HfSnTe4 in No. 10; r²SCAN+D3(BJ); formation energy from the elements: -0.5 eV/atom
HfSn3Se8 in No. 10, two-dimensional structure, layer number N = 1; PBE+D3(BJ); formation energy from the elements: -0.5 eV/atom
HfOS (hafnium oxysulfide) in No. 198; MACE-MPA-0+D3(BJ) (machine-learned potential); formation energy from the elements: -2.8 eV/atom
Ga4AlAs3Sb2 in No. 8; PET-OMAD-S+D3(BJ) (machine-learned potential); formation energy from the elements: -0.2 eV/atom
HfZrTiN3 in No. 44; PBEsol; formation energy from the elements: -1.9 eV/atom
RuGa3 in P42/mnm; PET-OMat-S (machine-learned potential); formation energy from the elements: -0.4 eV/atom
alpha-CdSO4 in Pmn21; r2SCAN; formation energy from the elements: -1.5 eV/atom; vs experiment: formation enthalpy -222.22 kcal/mol (291 K)
CoIrPt4Ni2Si8 in No. 8; PET-OMat-S (machine-learned potential); formation energy from the elements: -0.6 eV/atom
fluorite-type PtGa2 in No. 225; PBE (remark: doubtful: it includes the strain energy of another functional's geometry); formation energy from the elements: -0.6 eV/atom
Nb2O5 (niobium(V) oxide) in No. 55; r2SCAN; formation energy from the elements: -2.8 eV/atom; vs experiment: Nb2O5 (phase not stated): formation enthalpy -1899.5 kJ/mol (powder, 298.15 K)
CoPd2Ni in No. 25; MACE-MPA-0 (machine-learned potential); formation energy from the elements: 0.0 eV/atom
TiCrSb2 in P-3m1; PBEsol; formation energy from the elements: -0.2 eV/atom
In3GaSb3P in No. 160; PBEsol; formation energy from the elements: -0.1 eV/atom
PdPt3Hg2Te6 in P-3m1; PBEsol (remark: doubtful); formation energy from the elements: -0.3 eV/atom
cubic tantalum monocarbide; r²SCAN+D3(BJ); formation energy from the elements: -0.8 eV/atom; vs experiment: formation enthalpy -35 kcal/mol (298 K)
HfZrO4 in Pmmn; PBE (remark: doubtful: it includes the strain energy of another functional's geometry); formation energy from the elements: -3.5 eV/atom
GaAl2Bi3 in Imm2; PBEsol; formation energy from the elements: 0.1 eV/atom
scheelite-type silver perrhenate; r2SCAN; formation energy from the elements: -1.3 eV/atom; vs experiment: formation enthalpy -176 kcal/mol (298 K)
Ni2Ga2S4Br3Cl, sheet; r2SCAN; formation energy from the elements: -0.7 eV/atom
GeC3Si6 in No. 8; SevenNet-0 (machine-learned potential); formation energy from the elements: 0.3 eV/atom
RuPd2NiSi8 in No. 8; PBE; formation energy from the elements: -0.2 eV/atom
ZrSi2N4 in No. 11; LDA (remark: doubtful: it includes the strain energy of another functional's geometry); formation energy from the elements: -1.6 eV/atom
Y4Al2SnPbSi4 in No. 2; PBE (remark: doubtful: it includes the strain energy of another functional's geometry); formation energy from the elements: -0.5 eV/atom
AlIn2GaO6 in R3; PBE+D3(BJ) (remark: doubtful: it includes the strain energy of another functional's geometry); formation energy from the elements: -2.0 eV/atom